Simulation summary

[GGA-PBEsol] α-cristobalite SiO2(101) with 4.9 single silanols per nm², band of the Si-O stretch of O bonded to Hf and Si (mixed with the Hf-O stretch of O bonded to Hf and Si; motion of the slab's own bonds; one mode per cell) at the reacting site after the step O-HfCl3* + H2S → O-HfCl2(SH)* + HCl (earlier: HfCl4 binds at O-H and loses Cl as HCl), 1.6 nm² cell (remark: not checked against measurements; the product may have lower forms; rough, from few k-points): per-cell infrared absorption intensity summed over x and y in the surface plane = 200 km/mol
[HSE06 on r2SCAN geometries] a-InGaZnO4 cooled at a rate of 270 × 10¹² K/s, In atom (bonded to 5 O; 3.38 Å from the defect) at interstitial H (charge +1; as a hydroxyl; nearest metals In at 2.5 Å, Zn at 2.5 Å, Zn at 2.7 Å, Zn at 2.7 Å and In at 2.7 Å) (remark: such values missed their lab check, which had only other elements; a learned potential made the glass): ¹¹⁵In NMR quadrupolar coupling parameter C_Q = 391 MHz